Relaxed structures from a DFT study of a Si vacancy near the interface of Si3N4 on Si(111)

They can include metastable forms and reference structures, such as a clean host or a free molecule. Learned potentials proposed many of the starting structures, and made any amorphous part.

A periodic cell (H25N83Si171, charge -3, net moment 1 μB), relaxed in r2SCAN:
279
Lattice="11.5491 0 0 0 13.3358 0 -0.9832 0.6514 26.3475" pbc="T T T"
Si 7.388 6.542 0.449
Si 1.59 3.387 0.503
Si 11.136 6.717 0.472
Si 3.6 6.914 0.576
Si 11.223 0.305 0.734
Si 5.277 3.604 0.726
Si 1.792 10.194 0.683
Si 5.681 10.196 0.723
Si 3.498 0.197 0.775
Si 9.325 10.233 0.949
Si 9.338 3.345 0.984
Si 7.471 0.163 1.153
Si 1.624 5.697 1.17
Si 11.332 9.006 1.308
Si 7.47 8.851 1.402
Si 9.3 5.637 1.499
Si 5.435 5.774 1.537
Si 3.68 9.088 1.47
Si 1.58 12.408 1.497
Si 3.476 2.393 1.58
Si 7.258 2.455 1.606
Si 5.452 12.39 1.559
Si 11.311 2.392 1.727
Si 9.428 12.424 1.811
Si 1.657 5.694 3.655
Si 11.322 9.026 3.75
Si 7.444 8.989 3.806
Si 3.632 9.057 3.833
Si 3.545 2.396 3.929
Si 7.375 2.427 3.945
Si 5.501 5.748 3.896
Si 9.349 5.72 3.871
Si 1.625 12.408 3.875
Si 5.477 12.414 3.901
Si 11.289 2.388 4.037
Si 9.411 12.403 4.094
Si 3.545 4.634 4.638
Si 1.687 7.901 4.55
Si 9.395 7.946 4.626
Si 7.413 11.249 4.624
Si 3.563 11.277 4.628
Si 5.476 1.292 4.727
Si 7.423 4.64 4.704
Si 11.303 4.643 4.653
Si 5.521 7.954 4.689
Si 11.322 11.226 4.701
Si 1.655 1.267 4.765
Si 9.314 1.316 4.773
Si 3.59 4.585 7.023
Si 7.429 4.603 7.048
Si 11.272 4.596 7.026
Si 1.688 7.905 6.954
Si 9.373 7.947 6.998
Si 5.516 7.953 7.045
Si -0.249 11.288 7.043
Si 3.583 11.284 6.975
Si 7.406 11.317 6.999
Si 1.663 1.276 7.114
Si 5.515 1.302 7.078
Si 9.299 1.311 7.126
Si 1.676 10.151 7.726
Si 9.337 10.185 7.731
Si -0.243 6.816 7.773
Si 3.602 6.794 7.812
Si 7.437 6.827 7.8
Si 5.497 10.187 7.804
Si 3.606 13.483 7.816
Si 11.252 0.198 7.864
Si 1.645 3.517 7.877
Si 5.516 3.522 7.904
Si 9.341 3.524 7.921
Si 7.386 13.504 7.956
Si -0.232 6.804 10.13
Si 1.676 10.21 10.054
Si 9.354 10.221 10.062
Si -0.326 0.253 10.245
Si 3.649 6.746 10.188
Si 7.436 6.818 10.156
Si 5.48 10.184 10.17
Si 3.63 13.488 10.154
Si 7.35 0.424 10.346
Si 5.889 3.338 10.251
Si 1.644 3.443 10.269
Si 9.036 3.407 10.277
Si -0.254 9.074 10.692
Si 3.734 2.415 10.758
Si 9.366 5.663 10.824
Si 3.539 9.002 10.802
Si 7.447 9.065 10.813
Si 1.656 12.445 10.854
Si 9.252 12.432 10.861
Si 11.122 2.531 11.04
Si 5.581 5.612 11.029
Si 1.692 5.704 10.983
Si 5.517 12.376 11.043
Si -0.283 9.076 12.982
Si 3.619 2.331 13.072
Si 3.473 9.024 13.115
Si 7.407 9.065 13.137
Si 9.369 5.769 13.161
Si 9.33 12.373 13.197
Si 1.653 12.458 13.196
Si 1.782 5.775 13.383
Si -0.356 2.569 13.488
Si 5.603 5.718 13.489
Si 5.388 12.258 13.483
Si 9.367 8.017 13.861
Si -0.225 11.263 13.872
Si 1.635 1.392 13.974
Si 1.532 8.04 14.048
Si 5.44 8.07 13.962
Si 7.435 11.225 14.027
Si 3.675 4.452 14.056
Si 3.377 11.105 14.13
Si -0.246 5.01 14.195
Si 5.243 1.099 14.357
Si 9.539 1.056 14.401
Si 7.635 4.7 14.4
Si 7.398 2.246 14.678
H 7.586 11.025 15.513
N 9.694 8.212 15.59
N 5.387 8.67 15.6
N 0.166 11.185 15.623
N 1.866 1.542 15.714
N 3.631 3.844 15.686
N -0.509 5.871 15.845
N 1.063 8.412 15.8
N 3.016 10.451 15.802
H 9.389 9.114 15.946
N 9.965 13.554 15.908
N 4.646 1.085 16.113
H 5.895 2.903 16.113
N 8.092 4.982 16.119
H 6.146 8.328 16.185
H 1.493 0.809 16.318
Si 3.294 2.231 16.309
Si -0.404 7.616 16.299
Si 1.357 10.083 16.303
N 6.777 2.523 16.495
H -0.425 3.081 16.514
Si 4.327 9.577 16.589
Si 9.749 5.05 16.662
Si -0.513 12.356 16.669
N 10.218 3.391 16.848
N 7.1 13.097 17.232
Si 8.857 13.318 17.202
Si 5.881 1.135 17.334
Si 7.094 4.141 17.31
Si 4.004 4.421 17.279
H 3.23 7.666 17.489
H 8.211 7.787 17.543
N 5.593 4.742 17.573
N 5.258 10.59 17.63
H 3.531 12.437 17.558
H 1.939 5.414 17.672
N 9.731 11.893 17.7
N 0.703 13.037 17.734
N 3.686 8.527 17.779
N 3.256 2.89 17.887
N 2.882 5.533 18.027
N 1.021 10.39 18.019
Si 6.644 11.536 17.982
N 10.859 8.155 18.053
H 0.379 0.559 18.174
N 9.641 5.781 18.227
Si 9.649 2.744 18.307
N 9.351 1.076 18.414
Si 9.313 7.414 18.422
N 7.868 10.378 18.516
N 3.252 12.157 18.494
N 8.118 3.58 18.628
Si 1.594 11.916 18.707
H 10.302 5.424 18.909
N 5.141 1.456 18.994
Si 0.107 9.339 19.038
Si 4.495 11.16 19.143
H 0.173 3.473 19.206
Si 9.265 11.208 19.157
Si 4.454 8.378 19.285
Si 3.754 2.575 19.45
N 6.147 8.114 19.358
N 5.914 12.102 19.42
H 7.313 1.054 19.52
N -0.632 2.924 19.476
Si 3.058 5.583 19.737
Si 7.355 9.264 19.662
Si 8.671 0.676 19.936
H 1.745 1.496 19.941
N 8.495 7.79 19.997
N 10.366 10.157 20.014
N 3.71 7.125 20.124
Si 5.598 13.597 20.146
Si 7.778 4.173 20.189
N 4.165 9.825 20.241
N 4.05 4.17 20.271
N 6.604 5.419 20.287
N 8.609 12.338 20.309
N 1.201 9.006 20.359
N 1.53 11.966 20.436
N 2.451 1.985 20.485
N 1.519 6.116 20.543
Si 6.846 7.018 20.47
Si 2.215 7.689 20.833
H 9.088 7.904 20.829
N 9.252 4.536 20.966
N 9.139 1.824 21.141
Si 10.353 3.172 21.07
N 6.749 3.238 21.238
Si 5.494 4.429 21.233
N 7.217 9.949 21.199
N 4.391 12.935 21.23
Si 1.382 10.492 21.376
N 6.569 0.654 21.546
Si 2.791 12.507 21.612
Si 7.76 11.554 21.718
N 0.356 3.917 21.802
Si 10.239 10.114 21.793
Si 0.671 5.578 21.93
Si 7.593 1.96 21.98
Si 3.801 9.652 22.019
N 6.551 7.362 22.133
Si 2.071 1.97 22.205
N 2.77 10.934 22.329
N 2.771 8.261 22.364
N -0.837 6.198 22.55
Si 6.63 8.982 22.541
N 0.173 10.468 22.521
Si 9.399 5.052 22.568
N 9.141 11.182 22.597
Si 5.495 13.134 22.553
N 9.636 8.714 22.741
N 2.437 13.68 22.743
N 5.178 5.009 22.865
N 5.108 9.564 23.048
N 6.547 11.9 23
H 2.635 5.507 23.092
N 0.597 1.901 23.182
N 3.332 2.702 23.231
N 1.717 5.907 23.282
N 9.938 3.565 23.353
N 8.055 5.533 23.394
Si 6.457 6.137 23.416
Si 0.093 3.503 23.497
N 7.811 1.865 23.664
Si 10.505 7.495 23.659
Si 2.01 7.563 23.777
Si 8.932 9.933 23.794
Si 3.3 1.078 24.019
Si 4.392 3.86 24.001
N 4.959 13.911 23.977
N 0.462 8.233 24.098
N 7.313 9.547 24.067
Si 5.963 10.661 24.074
Si 0.226 9.967 24.185
Si 6.353 1.511 24.559
Si 9.118 2.646 24.595
N 5.617 2.985 24.836
Si 0.583 1.68 24.901
N 10.202 10.178 24.893
H 3.957 7.886 25
H 2.078 11.169 25.014
Si 8.335 5.763 25.127
N 6.662 6.52 25.136
N 9.697 6.948 25.117
N 0.618 3.473 25.158
H 6.302 3.649 25.197
N 2.979 7.675 25.177
H 4.98 12.256 25.243
N 10.357 1.433 25.337
H 3.297 5.508 25.335
N 1.156 10.848 25.282
N 2.18 0.991 25.371
N 3.863 4.67 25.396
H 10.153 11.076 25.357
N 5.059 11.247 25.371
N 8.549 4.004 25.584
H 7.659 13.302 25.607
H 8.164 11.261 25.849
N 7.018 0.708 25.854

A periodic cell (H25N83Si171, charge -4), relaxed in r2SCAN:
279
Lattice="11.5491 0 0 0 13.3358 0 -0.9832 0.6514 26.3475" pbc="T T T"
Si 7.365 6.56 0.447
Si 1.576 3.384 0.513
Si 11.131 6.741 0.48
Si 3.587 6.908 0.585
Si 11.215 0.309 0.735
Si 5.277 3.609 0.737
Si 1.794 10.206 0.691
Si 5.673 10.185 0.726
Si 3.502 0.204 0.778
Si 9.325 3.308 0.982
Si 9.328 10.235 0.963
Si 7.454 0.145 1.159
Si 1.613 5.696 1.167
Si 11.342 9.014 1.312
Si 9.286 5.614 1.438
Si 7.469 8.849 1.401
Si 5.432 5.783 1.54
Si 3.674 9.083 1.469
Si 1.582 12.42 1.489
Si 3.474 2.398 1.579
Si 7.252 2.437 1.6
Si 5.441 12.375 1.56
Si 11.303 2.381 1.73
Si 9.427 12.43 1.808
Si 1.651 5.688 3.654
Si 11.322 9.03 3.748
Si 9.348 5.717 3.826
Si 7.444 8.985 3.803
Si 3.627 9.054 3.832
Si 3.542 2.393 3.927
Si 7.371 2.423 3.937
Si 5.5 5.747 3.895
Si 1.622 12.41 3.867
Si 5.471 12.407 3.9
Si 11.283 2.386 4.038
Si 9.405 12.401 4.091
Si 1.684 7.894 4.543
Si 3.546 4.631 4.633
Si 11.291 4.641 4.64
Si 9.4 7.941 4.611
Si 7.41 11.243 4.616
Si 3.558 11.273 4.621
Si 5.475 1.286 4.718
Si 7.429 4.636 4.686
Si 5.52 7.951 4.682
Si 11.319 11.225 4.692
Si 1.653 1.265 4.76
Si 9.31 1.314 4.765
Si 1.687 7.903 6.946
Si 3.59 4.582 7.017
Si 7.43 4.6 7.032
Si 11.27 4.595 7.014
Si 5.515 7.95 7.039
Si 9.373 7.944 6.984
Si -0.25 11.286 7.035
Si 3.581 11.283 6.968
Si 7.405 11.313 6.992
Si 1.662 1.274 7.109
Si 5.517 1.301 7.071
Si 9.299 1.31 7.118
Si 1.675 10.149 7.721
Si 9.336 10.179 7.722
Si -0.244 6.814 7.766
Si 3.601 6.792 7.805
Si 7.439 6.822 7.791
Si 5.496 10.184 7.796
Si 3.607 13.482 7.81
Si 11.252 0.196 7.858
Si 1.643 3.515 7.869
Si 5.52 3.521 7.899
Si 9.342 3.523 7.915
Si 7.388 13.501 7.95
Si 1.676 10.21 10.049
Si -0.232 6.8 10.124
Si 7.438 6.814 10.149
Si 9.357 10.217 10.055
Si 3.634 13.489 10.149
Si -0.324 0.252 10.239
Si 5.893 3.335 10.249
Si 3.65 6.747 10.183
Si 5.482 10.184 10.164
Si 7.358 0.429 10.343
Si 1.646 3.441 10.262
Si 9.032 3.399 10.274
Si -0.253 9.07 10.688
Si 3.738 2.417 10.755
Si 9.366 5.657 10.822
Si 3.539 9.004 10.797
Si 7.448 9.061 10.806
Si 1.658 12.445 10.849
Si 9.254 12.429 10.856
Si 11.122 2.532 11.034
Si 5.581 5.609 11.023
Si 1.693 5.702 10.979
Si 5.523 12.378 11.038
Si -0.28 9.076 12.979
Si 3.623 2.333 13.069
Si 3.475 9.023 13.11
Si 7.41 9.064 13.131
Si 9.371 5.768 13.161
Si 9.333 12.374 13.193
Si 1.656 12.458 13.192
Si 1.782 5.774 13.381
Si -0.354 2.568 13.485
Si 5.607 5.717 13.486
Si 5.39 12.26 13.479
Si 9.37 8.017 13.859
Si -0.222 11.264 13.869
Si 1.639 1.393 13.973
Si 1.533 8.04 14.046
Si 5.442 8.069 13.958
Si 7.437 11.224 14.022
Si 3.677 4.453 14.056
Si 3.379 11.104 14.127
Si -0.245 5.01 14.199
Si 5.247 1.101 14.356
Si 9.543 1.056 14.4
Si 7.64 4.701 14.406
Si 7.402 2.246 14.681
H 7.589 11.024 15.509
N 9.696 8.213 15.588
N 5.389 8.671 15.596
N 0.166 11.185 15.623
N 1.871 1.544 15.713
N 3.634 3.848 15.687
N 1.064 8.412 15.799
N 3.017 10.451 15.8
N -0.507 5.872 15.852
H 9.391 9.115 15.944
N 9.968 13.558 15.911
N 4.65 1.088 16.113
H 5.903 2.907 16.119
N 8.102 4.977 16.127
H 6.147 8.328 16.183
H 1.496 0.812 16.319
Si 3.298 2.234 16.309
Si -0.403 7.618 16.3
Si 1.358 10.083 16.302
N 6.782 2.523 16.501
H -0.417 3.078 16.536
Si 4.33 9.577 16.586
Si 9.757 5.048 16.675
Si -0.512 12.356 16.668
N 10.231 3.393 16.876
N 7.104 13.099 17.23
Si 8.862 13.325 17.207
Si 5.883 1.136 17.337
Si 7.101 4.141 17.32
Si 4.007 4.423 17.282
H 3.232 7.666 17.489
H 8.22 7.789 17.544
H 3.532 12.433 17.55
N 5.597 4.742 17.572
N 5.261 10.591 17.624
H 1.94 5.409 17.676
N 9.732 11.896 17.7
N 0.705 13.038 17.732
N 3.69 8.527 17.776
N 3.259 2.892 17.887
N 2.883 5.533 18.031
N 1.024 10.39 18.017
Si 6.647 11.536 17.979
N 10.861 8.159 18.053
H 0.376 0.555 18.176
N 9.641 5.782 18.237
Si 9.655 2.747 18.334
N 9.356 1.077 18.423
Si 9.316 7.416 18.429
N 7.87 10.377 18.514
N 3.254 12.156 18.487
N 8.12 3.583 18.643
Si 1.597 11.916 18.704
H 10.264 5.407 18.945
N 5.139 1.458 18.993
Si 0.109 9.341 19.04
Si 4.496 11.161 19.139
Si 9.265 11.21 19.157
H 0.166 3.477 19.256
Si 4.456 8.378 19.285
N 6.149 8.112 19.358
N 5.915 12.104 19.413
H 7.31 1.053 19.51
Si 3.752 2.579 19.453
N -0.642 2.927 19.517
Si 3.055 5.583 19.744
Si 7.356 9.265 19.663
Si 8.664 0.678 19.942
H 1.745 1.494 19.942
N 8.498 7.793 20
N 10.368 10.162 20.012
N 3.707 7.127 20.122
Si 5.596 13.597 20.142
Si 7.776 4.173 20.207
N 4.168 9.827 20.236
N 4.05 4.173 20.273
N 6.601 5.418 20.291
N 8.605 12.338 20.307
N 1.202 9.007 20.36
N 1.531 11.967 20.431
N 2.447 1.992 20.484
Si 6.847 7.018 20.475
N 1.519 6.115 20.555
Si 2.216 7.69 20.84
H 9.087 7.911 20.834
N 9.244 4.544 20.989
N 9.124 1.822 21.149
Si 10.338 3.172 21.118
N 6.742 3.237 21.249
Si 5.49 4.433 21.245
N 7.218 9.952 21.197
N 4.389 12.931 21.221
Si 1.385 10.495 21.376
N 6.566 0.649 21.538
Si 2.79 12.512 21.609
Si 7.758 11.556 21.719
N 0.366 3.918 21.824
Si 10.242 10.123 21.794
Si 7.582 1.955 21.991
Si 0.674 5.579 21.951
Si 3.805 9.655 22.019
N 6.557 7.364 22.133
Si 2.063 1.98 22.209
N 2.773 10.938 22.324
N 2.778 8.266 22.363
Si 6.634 8.983 22.543
N 0.176 10.484 22.519
Si 5.491 13.132 22.547
Si 9.388 5.061 22.598
N -0.834 6.196 22.57
N 9.141 11.189 22.594
N 9.643 8.724 22.735
N 2.437 13.686 22.736
N 5.176 5.015 22.872
N 5.112 9.567 23.044
N 6.544 11.901 22.997
H 2.645 5.519 23.102
N 0.592 1.892 23.187
N 3.327 2.708 23.23
N 9.93 3.543 23.338
N 1.726 5.919 23.292
N 8.057 5.548 23.433
Si 6.458 6.147 23.435
Si 0.087 3.491 23.513
N 7.804 1.843 23.67
Si 10.511 7.509 23.666
Si 2.018 7.574 23.785
Si 8.937 9.938 23.794
Si 3.299 1.081 24.017
Si 4.391 3.861 24.007
N 4.953 13.914 23.961
N 0.472 8.251 24.087
N 7.317 9.553 24.063
Si 5.962 10.662 24.077
Si 0.233 9.982 24.187
Si 6.345 1.5 24.564
Si 9.108 2.633 24.607
N 5.62 2.983 24.83
Si 0.579 1.659 24.909
N 10.207 10.191 24.888
H 3.968 7.851 25.023
H 2.084 11.179 25.025
N 6.631 6.558 25.133
N 9.703 6.989 25.118
N 0.608 3.461 25.168
H 6.313 3.641 25.189
Si 8.331 5.796 25.191
N 2.979 7.681 25.187
N 10.353 1.415 25.334
H 3.272 5.487 25.345
N 1.159 10.863 25.285
H 5.001 12.256 25.265
N 2.19 0.99 25.37
N 3.859 4.664 25.403
H 10.153 11.082 25.364
N 5.051 11.242 25.37
N 8.547 3.987 25.585
H 7.653 13.29 25.615
N 6.974 0.664 25.853
H 8.165 11.256 25.859

A periodic cell (H25N83Si171), relaxed in r2SCAN:
279
Lattice="11.5491 0 0 0 13.3358 0 -0.9832 0.6514 26.3475" pbc="T T T"
Si 1.606 3.398 0.483
Si 7.428 6.514 0.453
Si 11.143 6.688 0.469
Si 3.616 6.929 0.562
Si 11.22 0.317 0.73
Si 5.272 3.606 0.702
Si 1.787 10.186 0.668
Si 5.684 10.211 0.711
Si 3.487 0.194 0.771
Si 9.32 10.243 0.932
Si 9.343 3.391 0.993
Si 7.488 0.188 1.143
Si 1.647 5.696 1.177
Si 11.317 9.004 1.278
Si 7.472 8.86 1.389
Si 5.441 5.768 1.525
Si 3.685 9.102 1.46
Si 1.568 12.403 1.496
Si 5.461 12.409 1.535
Si 3.473 2.394 1.564
Si 7.257 2.483 1.597
Si 9.323 5.673 1.592
Si 11.321 2.419 1.717
Si 9.43 12.428 1.808
Si 1.679 5.699 3.666
Si 11.323 9.026 3.734
Si 7.444 8.993 3.794
Si 3.634 9.063 3.819
Si 3.534 2.401 3.904
Si 7.375 2.433 3.934
Si 9.357 5.73 3.931
Si 5.509 5.757 3.886
Si 1.617 12.41 3.869
Si 5.473 12.414 3.872
Si 11.289 2.4 4.027
Si 9.414 12.408 4.088
Si 1.694 7.911 4.543
Si 3.571 4.622 4.649
Si 9.392 7.968 4.633
Si 3.559 11.283 4.609
Si 7.407 11.261 4.599
Si 5.461 1.294 4.668
Si 7.417 4.642 4.7
Si 11.326 4.651 4.653
Si 5.52 7.963 4.68
Si 11.319 11.225 4.696
Si 1.649 1.272 4.751
Si 9.312 1.323 4.759
Si 1.701 7.914 6.941
Si 5.48 1.284 7
Si -0.25 4.628 7.015
Si 3.607 4.582 7.049
Si 7.457 4.62 7.034
Si 5.514 7.958 7.034
Si 9.371 7.964 7.003
Si -0.253 11.291 7.037
Si 3.572 11.29 6.954
Si 7.389 11.296 6.973
Si 1.646 1.286 7.099
Si 9.299 1.325 7.109
Si 1.675 10.154 7.719
Si 9.326 10.208 7.73
Si 11.241 0.203 7.848
Si -0.234 6.848 7.762
Si 3.613 6.794 7.813
Si 7.434 6.841 7.795
Si 5.477 10.193 7.794
Si 3.58 13.485 7.798
Si 1.652 3.524 7.871
Si 5.575 3.474 7.858
Si 9.373 3.546 7.884
Si 7.353 13.513 7.858
Si 1.681 10.18 10.042
Si 7.442 6.831 10.147
Si -0.222 6.903 10.109
Si 9.265 10.324 10.056
Si 3.531 13.476 10.136
Si -0.358 0.267 10.222
Si 7.115 0.439 10.224
Si 5.903 3.161 10.208
Si 9.114 3.511 10.231
Si 3.698 6.682 10.182
Si 5.46 10.191 10.156
Si 1.634 3.524 10.253
Si -0.304 9.174 10.702
Si 3.705 2.371 10.804
Si 9.406 5.748 10.817
Si 3.56 8.964 10.818
Si 7.417 9.085 10.825
Si 1.601 12.411 10.869
Si 9.163 12.592 10.881
Si 1.69 5.77 11.001
Si 11.135 2.515 11.071
Si 5.68 5.514 11.069
Si 5.386 12.376 11.084
Si -0.273 9.122 12.989
Si 3.612 2.336 13.112
Si 9.422 5.861 13.147
Si 3.447 9.035 13.127
Si 7.393 9.092 13.142
Si 9.307 12.399 13.208
Si 1.637 12.473 13.207
Si 1.771 5.799 13.392
Si -0.365 2.591 13.522
Si 5.546 5.758 13.521
Si 5.34 12.259 13.522
Si 9.375 8.094 13.87
Si -0.234 11.286 13.89
Si 1.622 1.396 14.003
Si 5.421 8.121 13.978
Si 7.409 11.248 14.025
H 7.418 3.379 14.095
Si 3.631 4.45 14.095
Si 1.516 8.054 14.069
Si -0.249 5.033 14.224
Si 3.342 11.105 14.153
Si 9.551 1.046 14.43
Si 5.183 1.078 14.432
Si 7.642 5.052 14.442
Si 7.353 1.973 14.889
H 7.582 11.035 15.498
N 9.684 8.233 15.594
N 5.381 8.699 15.611
N 0.152 11.198 15.628
N 1.861 1.497 15.728
N 3.516 3.845 15.698
N -0.53 5.874 15.849
N 1.042 8.42 15.8
N 2.998 10.451 15.809
N 9.949 13.542 15.923
H 9.358 9.111 15.988
N 8.095 4.928 16.098
N 4.641 1.121 16.155
H 6.154 8.377 16.19
H 1.49 0.757 16.33
Si 3.267 2.222 16.344
Si -0.421 7.625 16.319
Si 1.337 10.093 16.321
N 7.058 2.316 16.569
H -0.38 3.105 16.567
Si 4.309 9.584 16.619
Si 9.752 5.025 16.685
Si -0.527 12.354 16.699
N 10.225 3.371 16.825
Si 7.076 3.955 17.238
N 7.082 13.045 17.24
Si 8.828 13.304 17.222
Si 5.932 1.179 17.334
Si 3.995 4.384 17.277
N 5.603 4.61 17.506
H 3.233 7.646 17.501
H 8.212 7.784 17.545
H 3.537 12.473 17.597
H 1.978 5.45 17.668
N 5.239 10.585 17.657
N 9.716 11.871 17.703
N 0.692 13.042 17.747
N 3.669 8.52 17.789
N 3.212 2.879 17.912
N 2.923 5.539 18.027
N 1.004 10.398 18.026
Si 6.63 11.521 18.013
N 10.848 8.154 18.054
H 0.369 0.564 18.187
N 9.633 5.777 18.227
Si 9.635 2.706 18.279
N 9.373 1.038 18.432
Si 9.302 7.407 18.436
N 7.858 10.363 18.529
N 3.243 12.161 18.518
N 8.131 3.572 18.607
Si 1.585 11.925 18.725
N 5.158 1.469 19.003
H 10.21 5.377 18.959
Si 0.099 9.336 19.048
H 0.161 3.495 19.135
Si 4.482 11.164 19.171
Si 9.255 11.192 19.166
Si 4.446 8.381 19.296
N -0.61 2.903 19.416
N 6.138 8.112 19.361
H 7.332 1.048 19.537
Si 3.759 2.562 19.459
N 5.908 12.093 19.453
Si 3.073 5.58 19.739
Si 7.347 9.256 19.676
H 1.669 1.659 19.923
Si 8.69 0.659 19.951
N 8.485 7.778 20.007
N 10.354 10.139 20.024
N 3.715 7.124 20.141
Si 7.78 4.172 20.151
Si 5.603 13.605 20.155
N 4.058 4.165 20.268
N 6.601 5.415 20.268
N 4.152 9.821 20.258
N 8.607 12.322 20.323
N 1.198 9.002 20.359
N 2.449 1.968 20.498
N 1.522 6.111 20.526
Si 6.832 7.012 20.467
N 1.516 11.962 20.453
Si 2.211 7.686 20.831
H 9.079 7.887 20.838
N 9.271 4.518 20.918
Si 10.375 3.161 20.998
N 9.169 1.818 21.145
N 6.769 3.24 21.221
Si 5.503 4.417 21.217
N 7.21 9.936 21.215
N 4.386 12.959 21.248
Si 1.375 10.487 21.385
N 6.577 0.662 21.564
Si 2.787 12.508 21.619
Si 7.755 11.543 21.725
N 0.335 3.914 21.771
Si 10.226 10.095 21.801
Si 0.665 5.574 21.898
Si 7.611 1.969 21.971
Si 3.786 9.646 22.032
N 6.532 7.354 22.137
Si 2.078 1.95 22.209
N 2.762 10.933 22.34
N 2.745 8.255 22.373
Si 9.421 5.04 22.51
N 10.707 6.206 22.513
Si 6.615 8.973 22.549
N 0.164 10.434 22.53
N 9.133 11.165 22.611
Si 5.498 13.14 22.563
N 9.616 8.695 22.764
N 2.434 13.668 22.77
N 5.184 4.993 22.861
N 6.54 11.894 23.005
H 2.61 5.481 23.093
N 5.092 9.549 23.065
N 0.599 1.916 23.18
N 3.336 2.692 23.24
N 8.055 5.511 23.314
N 1.692 5.885 23.275
N 9.949 3.612 23.385
Si 6.456 6.114 23.388
Si 0.099 3.523 23.477
N 7.816 1.908 23.663
Si 10.492 7.472 23.653
Si 1.987 7.544 23.773
Si 8.916 9.92 23.804
Si 3.304 1.074 24.03
Si 4.391 3.855 23.996
N 4.969 13.91 24.004
N 0.436 8.204 24.131
N 7.297 9.534 24.084
Si 5.953 10.657 24.072
Si 0.209 9.943 24.19
Si 6.361 1.531 24.556
Si 9.127 2.675 24.581
Si 0.586 1.71 24.893
N 5.607 2.991 24.859
N 10.188 10.164 24.913
Si 8.356 5.707 24.999
H 3.924 7.965 24.964
H 2.054 11.175 24.988
N 0.63 3.492 25.149
N 6.731 6.455 25.147
N 9.687 6.876 25.127
H 6.287 3.667 25.208
N 2.974 7.663 25.166
H 4.953 12.259 25.216
N 10.35 1.472 25.345
H 3.335 5.549 25.315
N 1.147 10.831 25.277
H 10.147 11.089 25.324
N 2.162 0.997 25.378
N 3.866 4.69 25.384
N 5.057 11.255 25.371
N 8.545 4.042 25.588
H 7.676 13.33 25.598
H 8.152 11.282 25.839
N 7.073 0.765 25.857
